Computed values

[one-shot HSE06 on r²SCAN+rVV10 orbitals and geometries] freestanding anatase (I41/amd) TiO₂ (101) slab with 6 cation layers, (2×1) surface supercell, unpassivated, 1 Al_Ti + 1 F_O per 39 Å², dopants in the top cation layer (remark: not checked against measurements): solution energy (taking up corundum and HF and giving off rutile TiO2 and H2O) = -0.465 eV per Al
[r²SCAN on r²SCAN+rVV10 geometries] antipolar Pbca ZrO₂ (001) slab in vacuum (6 cation layers), indexed to 10.1 Å × 5.3 Å × 5.1 Å, uncovered surfaces, 1 Al for Zr and 1 H_i per 53 Å² of cell area, dopants in the subsurface cation layer (remark: not checked against measurements; includes a lasting rearrangement of the host): Al solution energy with α-Al2O3 and H₂O as reactants and monoclinic ZrO₂ as product = -0.301 eV per Al, change in vacuum-level discontinuity on dopant incorporation (surface near the dopants minus remote surface) = 1.21 eV